Relaxed structures from a DFT study of atomic N adsorbed on Mo(110) precovered with 10.7 CO per nm²

They can include metastable forms and reference structures, such as a clean host or a free molecule. Learned potentials proposed many of the starting structures, and made any amorphous part.

A slab (C12Mo64NO12), relaxed in rev-vdW-DF2 with the first 32 atoms held:
89
Lattice="10.9074 0 0 -3.6358 10.2836 0 0 0 22.5" pbc="T T F"
Mo 0 0 6
Mo 2.727 0 6
Mo 5.454 0 6
Mo 8.181 0 6
Mo -0.909 2.571 6
Mo 1.818 2.571 6
Mo 4.545 2.571 6
Mo 7.272 2.571 6
Mo -1.818 5.142 6
Mo 0.909 5.142 6
Mo 3.636 5.142 6
Mo 6.363 5.142 6
Mo -2.727 7.713 6
Mo 0 7.713 6
Mo 2.727 7.713 6
Mo 5.454 7.713 6
Mo 0.909 1.285 8.226
Mo 3.636 1.285 8.226
Mo 6.363 1.285 8.226
Mo 9.089 1.285 8.226
Mo 0 3.856 8.226
Mo 2.727 3.856 8.226
Mo 5.454 3.856 8.226
Mo 8.181 3.856 8.226
Mo -0.909 6.427 8.226
Mo 1.818 6.427 8.226
Mo 4.545 6.427 8.226
Mo 7.272 6.427 8.226
Mo -1.818 8.998 8.226
Mo 0.909 8.998 8.226
Mo 3.636 8.998 8.226
Mo 6.363 8.998 8.226
Mo 2.725 0.021 10.414
Mo 1.823 2.568 10.422
Mo 4.548 2.595 10.423
Mo 3.637 5.149 10.448
Mo 5.429 7.719 10.44
Mo 4.549 10.261 10.447
Mo 7.269 10.281 10.437
Mo 7.274 2.549 10.473
Mo 10 2.553 10.464
Mo -1.8 5.129 10.488
Mo 0.91 5.139 10.469
Mo 6.365 5.167 10.464
Mo -2.728 7.716 10.462
Mo 0.014 7.719 10.469
Mo 2.745 7.691 10.466
Mo 1.816 10.281 10.487
Mo 6.35 1.287 12.611
Mo 7.183 6.492 12.618
Mo -1.852 8.945 12.643
Mo 0.859 8.989 12.61
Mo 0.925 1.245 12.685
Mo 3.59 1.231 12.667
Mo 9.104 1.291 12.693
Mo 0.109 3.787 12.69
Mo 2.714 3.825 12.672
Mo 5.418 3.795 12.685
Mo 8.232 3.889 12.691
Mo -0.962 6.359 12.71
Mo 1.79 6.414 12.717
Mo 3.631 9.009 12.691
Mo 6.343 9.002 12.688
Mo 4.524 6.403 12.8
N 8.515 5.512 13.745
C 5.622 5.733 14.417
C 0.81 7.07 14.363
C 2.801 9.732 14.39
C 8.527 1.993 14.501
C 5.568 2.892 14.496
C 3.554 6.978 14.52
C 3.426 0.62 14.607
C -2.247 8.564 14.615
C 5.715 9.304 14.607
C 0.52 1.363 14.689
C 2.725 3.83 14.728
C -0.233 4.229 14.672
O 0.452 7.35 15.444
O 6.001 5.631 15.518
O 2.52 9.964 15.499
O 8.342 2.248 15.621
O 5.589 2.609 15.623
O 3.376 0.398 15.742
O 3.359 7.126 15.661
O -2.396 8.365 15.742
O 5.534 9.372 15.75
O 0.411 1.372 15.838
O -0.341 4.402 15.805
O 2.744 3.845 15.879

A slab (C12Mo64NO12), relaxed in rev-vdW-DF2 with the first 32 atoms held:
89
Lattice="10.9074 0 0 -3.6358 10.2836 0 0 0 22.5" pbc="T T F"
Mo 0 0 6
Mo 2.727 0 6
Mo 5.454 0 6
Mo 8.181 0 6
Mo -0.909 2.571 6
Mo 1.818 2.571 6
Mo 4.545 2.571 6
Mo 7.272 2.571 6
Mo -1.818 5.142 6
Mo 0.909 5.142 6
Mo 3.636 5.142 6
Mo 6.363 5.142 6
Mo -2.727 7.713 6
Mo 0 7.713 6
Mo 2.727 7.713 6
Mo 5.454 7.713 6
Mo 0.909 1.285 8.226
Mo 3.636 1.285 8.226
Mo 6.363 1.285 8.226
Mo 9.089 1.285 8.226
Mo 0 3.856 8.226
Mo 2.727 3.856 8.226
Mo 5.454 3.856 8.226
Mo 8.181 3.856 8.226
Mo -0.909 6.427 8.226
Mo 1.818 6.427 8.226
Mo 4.545 6.427 8.226
Mo 7.272 6.427 8.226
Mo -1.818 8.998 8.226
Mo 0.909 8.998 8.226
Mo 3.636 8.998 8.226
Mo 6.363 8.998 8.226
Mo 2.732 0.005 10.446
Mo 1.83 2.588 10.438
Mo 4.56 2.582 10.439
Mo 7.271 2.563 10.442
Mo 3.664 5.14 10.445
Mo -0.023 7.715 10.427
Mo 5.451 7.715 10.441
Mo 1.807 10.27 10.446
Mo 0.004 0.006 10.479
Mo -0.908 2.57 10.48
Mo 6.372 5.144 10.451
Mo 9.086 5.145 10.456
Mo 0.923 5.165 10.451
Mo -2.724 7.712 10.467
Mo 2.706 7.69 10.456
Mo 4.539 10.282 10.473
Mo 1.793 6.425 12.588
Mo 0.94 1.228 12.677
Mo 3.62 1.261 12.664
Mo 6.396 1.322 12.685
Mo 9.006 1.337 12.691
Mo -0.025 3.784 12.711
Mo 2.702 3.808 12.677
Mo 5.454 3.826 12.69
Mo 8.169 3.901 12.692
Mo -0.889 6.421 12.695
Mo 4.53 6.42 12.684
Mo 7.25 6.435 12.7
Mo -1.76 8.943 12.708
Mo 0.937 9.032 12.689
Mo 3.674 9.045 12.715
Mo 6.396 9.035 12.685
N -3.258 10.039 13.773
C -0.926 2.726 14.157
C 3.509 6.669 14.415
C 6.548 7.024 14.514
C 4.458 9.508 14.535
C 1.914 3.77 14.552
C 4.785 4.149 14.585
C 7.749 4.46 14.607
C -0.278 5.863 14.551
C -1.279 8.429 14.623
C 1.586 9.066 14.622
C 3.316 1.173 14.693
C 6.372 1.699 14.698
O 9.549 1.958 14.994
O 3.12 6.7 15.516
O 6.356 7.264 15.635
O 1.708 3.705 15.691
O 4.632 4.222 15.733
O -0.087 5.716 15.686
O 4.733 9.653 15.652
O 3.177 1.117 15.835
O 6.408 1.798 15.846
O 7.686 4.587 15.757
O -1.22 8.352 15.774
O 1.725 9.109 15.771

A slab (C12Mo64NO12), relaxed in rev-vdW-DF2 with the first 32 atoms held:
89
Lattice="10.9074 0 0 -3.6358 10.2836 0 0 0 22.5" pbc="T T F"
Mo 0 0 6
Mo 2.727 0 6
Mo 5.454 0 6
Mo 8.181 0 6
Mo -0.909 2.571 6
Mo 1.818 2.571 6
Mo 4.545 2.571 6
Mo 7.272 2.571 6
Mo -1.818 5.142 6
Mo 0.909 5.142 6
Mo 3.636 5.142 6
Mo 6.363 5.142 6
Mo -2.727 7.713 6
Mo 0 7.713 6
Mo 2.727 7.713 6
Mo 5.454 7.713 6
Mo 0.909 1.285 8.226
Mo 3.636 1.285 8.226
Mo 6.363 1.285 8.226
Mo 9.089 1.285 8.226
Mo 0 3.856 8.226
Mo 2.727 3.856 8.226
Mo 5.454 3.856 8.226
Mo 8.181 3.856 8.226
Mo -0.909 6.427 8.226
Mo 1.818 6.427 8.226
Mo 4.545 6.427 8.226
Mo 7.272 6.427 8.226
Mo -1.818 8.998 8.226
Mo 0.909 8.998 8.226
Mo 3.636 8.998 8.226
Mo 6.363 8.998 8.226
Mo 5.452 0.001 10.443
Mo 7.263 2.577 10.411
Mo 6.371 5.137 10.43
Mo 9.08 5.148 10.411
Mo -0.002 7.714 10.443
Mo 2.719 0.006 10.454
Mo 8.201 0.006 10.465
Mo -0.911 2.572 10.485
Mo 1.832 2.558 10.452
Mo 4.544 2.566 10.454
Mo 0.91 5.122 10.465
Mo 3.642 5.135 10.476
Mo -2.722 7.716 10.454
Mo 2.729 7.712 10.498
Mo 5.463 7.71 10.476
Mo -3.618 10.275 10.451
Mo 6.384 1.28 12.633
Mo 9.059 1.29 12.616
Mo -0.013 3.886 12.617
Mo 8.19 3.854 12.649
Mo -0.894 6.414 12.633
Mo 0.903 1.29 12.675
Mo 3.635 1.31 12.722
Mo 5.49 3.827 12.692
Mo 2.734 3.872 12.699
Mo 4.655 6.35 12.703
Mo 7.313 6.406 12.692
Mo 1.857 6.491 12.706
Mo 3.592 8.942 12.705
Mo -1.838 8.994 12.721
Mo 6.353 8.988 12.698
Mo 0.798 9.08 12.698
N 2.207 8.083 13.77
C -0.041 1.955 14.338
C 1.855 4.574 14.374
C 5.402 9.573 14.379
C 2.904 1.909 14.529
C -2.635 9.489 14.532
C 0.194 9.528 14.592
C 6.292 1.301 14.684
C 8.134 3.917 14.697
C 5.018 4.054 14.666
C -0.942 6.534 14.682
C 4.104 6.733 14.653
C 6.936 6.79 14.662
O -0.384 2.195 15.433
O 1.502 4.827 15.463
O 5.048 9.814 15.469
O 2.7 2.039 15.668
O -2.824 9.639 15.671
O 0.113 9.592 15.745
O 6.25 1.289 15.835
O 8.116 3.937 15.849
O 4.887 4.089 15.814
O -0.943 6.594 15.832
O 3.926 6.855 15.783
O 6.859 6.906 15.81

A slab (C12Mo64NO12), relaxed in rev-vdW-DF2 with the first 32 atoms held:
89
Lattice="10.9074 0 0 -3.6358 10.2836 0 0 0 22.5" pbc="T T F"
Mo 0 0 6
Mo 2.727 0 6
Mo 5.454 0 6
Mo 8.181 0 6
Mo -0.909 2.571 6
Mo 1.818 2.571 6
Mo 4.545 2.571 6
Mo 7.272 2.571 6
Mo -1.818 5.142 6
Mo 0.909 5.142 6
Mo 3.636 5.142 6
Mo 6.363 5.142 6
Mo -2.727 7.713 6
Mo 0 7.713 6
Mo 2.727 7.713 6
Mo 5.454 7.713 6
Mo 0.909 1.285 8.226
Mo 3.636 1.285 8.226
Mo 6.363 1.285 8.226
Mo 9.089 1.285 8.226
Mo 0 3.856 8.226
Mo 2.727 3.856 8.226
Mo 5.454 3.856 8.226
Mo 8.181 3.856 8.226
Mo -0.909 6.427 8.226
Mo 1.818 6.427 8.226
Mo 4.545 6.427 8.226
Mo 7.272 6.427 8.226
Mo -1.818 8.998 8.226
Mo 0.909 8.998 8.226
Mo 3.636 8.998 8.226
Mo 6.363 8.998 8.226
Mo 5.468 0.006 10.445
Mo 10.891 0.002 10.442
Mo 4.587 2.573 10.421
Mo 0.874 5.151 10.446
Mo -0.002 7.716 10.449
Mo 2.703 7.703 10.435
Mo 5.411 7.693 10.419
Mo 2.727 0.002 10.48
Mo -0.905 2.574 10.482
Mo 1.827 2.591 10.453
Mo 7.298 2.568 10.469
Mo -1.788 5.135 10.468
Mo 3.616 5.114 10.452
Mo 6.387 5.158 10.47
Mo -2.73 7.726 10.487
Mo 4.544 10.275 10.454
Mo 2.742 3.864 12.592
Mo 7.251 6.421 12.601
Mo -1.859 9.028 12.649
Mo 6.307 8.959 12.647
Mo 3.621 1.228 12.666
Mo 6.377 1.239 12.699
Mo 0.932 1.322 12.652
Mo 9.132 1.283 12.75
Mo 5.436 3.826 12.677
Mo 8.162 3.831 12.711
Mo -0.954 6.464 12.722
Mo 1.833 6.473 12.662
Mo 4.562 6.482 12.693
Mo 0.879 8.961 12.681
Mo 3.646 9.027 12.682
Mo 0.025 3.906 12.801
N 7.239 10.261 13.701
C 1.03 3.222 14.428
C 4.433 4.029 14.425
C -1.866 7.274 14.353
C 2.867 0.731 14.488
C 7.281 4.363 14.464
C -0.776 4.801 14.501
C 5.438 6.937 14.469
C 5.693 1.478 14.604
C 2.376 6.271 14.617
C 8.711 1.889 14.652
C 0.858 8.643 14.708
C 3.787 9.366 14.699
O -2.202 7.583 15.433
O 1.365 3.017 15.527
O 2.556 0.504 15.584
O 4.13 4.051 15.551
O 7.081 4.57 15.594
O 5.776 7.139 15.566
O 5.52 1.521 15.749
O -0.939 4.931 15.651
O 8.653 2.046 15.796
O 2.519 6.211 15.763
O 3.883 9.462 15.844
O 0.796 8.552 15.855
